## monoclinic zirconium(IV) silicate (P2, no. 3)
GGA-PBEsol results
remark: doubtful
formation energy: -3.05 eV per atom
experimental value: ZrSiO4 (phase not stated): formation enthalpy -2033.4 kJ/mol, or -3.5125 eV/atom (298 K)

## Hg2ZnSe3 (P3m1)
GGA-PBEsol results
volume: 26.7 Å³ per atom

## SrCaZrTiO6 (P4/n), +1.2% uniaxial strain along [110]
GGA-PBE results
theoretical band gap: 2.71 eV

## tetragonal AlIn₆As₇ (I4̄m2, no. 119)
r2SCAN+rVV10 results
electron effective mass: 0.03 electron masses

## Mo3FeN4 (P2/m)
GGA-PBEsol results
remark: doubtful: it includes the strain energy of another functional's geometry
formation energy: -0.42 eV per atom

## monoclinic ordered Al₀.₂₅In₀.₂₅Ga₀.₅Sb (Pm, no. 6), -0.8% biaxial strain in the (001) plane
GGA-PBE results
remark: doubtful: the k-mesh, or the interpolation on it, may be too coarse
volume: 31.3 Å³ per atom

## orthorhombic ordered Mg₀.₄Zn₀.₆O (Imm2, no. 44), +1% uniaxial strain along [100]
GGA-PBEsol results
electron effective mass: 0.24 electron masses

## monoclinic ScBiN₂ (C2/m, no. 12)
revPBE results
volume: 14.6 Å³ per atom

## ZrNbN2 (P-6m2)
DFT-LDA results
volume: 10.9 Å³ per atom

## Sr3CdF8 (Pm-3m)
PBE+D3 results
lowest optical phonon at the zone centre (negative if imaginary): 39.99 cm⁻¹

## cubic distrontium silicide (Fm3̄m, no. 225)
GGA-PBEsol results
theoretical band gap: 0.23 eV

## tetragonal ordered SrHf₀.₅Ti₀.₅O₃ (I4/m, no. 87)
GGA-PBEsol results
remark: doubtful
electron effective mass: 0.78 electron masses

## orthorhombic ordered In₀.₅Al₀.₅As₀.₅P₀.₅ (Pmm2, no. 25), +1% uniaxial strain along [100]
GGA-PBE results
lattice constant a: 4.149 Å
lattice constant b: 4.136 Å
lattice constant c: 5.817 Å
density: 4.121 g/cm³
mean distance to the nearest neighbour: 2.481 Å
shortest distance from As to its first shell of neighbours: 2.485 Å

## orthorhombic Ni₉Mo₃Ho (Imm2, no. 44)
GGA-PBE results
lattice constant a: 4.703 Å
lattice constant b: 8.490 Å
lattice constant c: 8.494 Å

## cubic SnAg₃ (Pm3̄m, no. 221)
optB88-vdW results
lowest optical phonon at the zone centre (negative if imaginary): 87.01 cm⁻¹

## cristobalite-like boron orthophosphate
r2SCAN meta-GGA results
shear modulus (Hill average): 65.79 GPa
Young's modulus (Hill average): 147.1 GPa
elastic constant C11: 159.0 GPa
elastic constant C12: -38.91 GPa
elastic constant C13: 50.69 GPa

## trigonal Ga₃P₂As (P3m1, no. 156), +1.5% uniaxial strain along [0001]
HSE06@PBE results
theoretical band gap: 1.95 eV

## rhombohedral BiNbLi₂O₆ (R3, no. 146)
GGA-PBE results
electron effective mass: 0.66 electron masses

## HgCoO2 (R3m)
GGA-PBEsol results
remark: not the ground state
density of states within about 0.2 eV of the Fermi level: 0.570 states/eV per atom
mean Fermi velocity: 1.940 10⁵ m/s
spin polarisation near the Fermi level: -8.15 %
largest spin moment on one atom: 0.595 μB

## Mg3ZnO4 (Pm-3m)
r2SCAN meta-GGA results
remark: doubtful
lowest optical phonon at the zone centre (negative if imaginary): 196.5 cm⁻¹

## InAl3N4 (Cm)
HSE06@PBE results
theoretical band gap: 3.48 eV

## orthorhombic AlYIn₂N₄ (Ama2, no. 40)
r2SCAN meta-GGA results
volume: 14.7 Å³ per atom

## trigonal Pb₂Ag₅O₆ (P3̄1m, no. 162), +6.75% shear strain between [0001] and [11-20]
PET-OMat-S (machine-learned potential) results
energy relative to the unstrained cell: 2.228 meV/atom
shear stress: 0.713 GPa

## rhombohedral Hf₅SnN₈ (R3̄m, no. 166)
GGA-PBE results
formation energy: -1.29 eV per atom

## tetragonal ordered BaZr₀.₅Ti₀.₅O₃ (P4/mmm, no. 123)
PBE+U results
theoretical smallest direct gap: 2.332 eV

## orthorhombic ordered In₀.₅Ga₀.₅P₀.₅Sb₀.₅ (Pmm2, no. 25)
r2SCAN meta-GGA results
remark: doubtful: it includes the strain energy of another functional's geometry
formation energy: -0.27 eV per atom

## orthorhombic MoNbTaP₃ (Amm2, no. 38), +1% uniaxial strain along [100]
PET-MAD-S 1.6 (machine-learned potential) results
energy relative to the unstrained cell: 1.418 meV/atom
uniaxial stress, positive in tension: 2.992 GPa

## Hf4AgZnAl6 (C2/m), +3% shear strain between [010] and [100]
GGA-PBEsol results
mean distance to the nearest neighbour: 2.733 Å
shortest distance from Hf to its first shell of neighbours: 3.018 Å
longest distance from Hf to its first shell of neighbours: 3.294 Å

## rhombohedral ordered In₀.₅Al₀.₅P (R3m, no. 160), on the lattice of GaAlP2
GGA-PBEsol results
electron effective mass: 0.33 electron masses

## TiMoAl2 (Pmmm)
TPSS results
formation energy: -0.31 eV per atom

## orthorhombic AlNi₂As (Pmc2₁, no. 26), +3% biaxial strain in the (100) plane
SevenNet-0 (machine-learned potential) results
energy relative to the unstrained cell: 5.501 meV/atom
mean in-plane stress, positive in tension: 2.047 GPa

## BiSb3S2Te4 (Cm), +1.6% uniaxial strain along [100], other dimensions held
PBE+D3(BJ) results
mean distance to the nearest neighbour: 2.892 Å
shortest distance from Bi to its first shell of neighbours: 3.024 Å
longest distance from Bi to its first shell of neighbours: 3.221 Å